Computed values

Calculations on the (100) surface plane of tetragonal Zr2Rh2Ag (P4/mbm) (film thickness 3.7 Å) with HSE (remark: doubtful: it includes the strain energy of another functional's geometry) yield an E_surf of 1.90 J/m².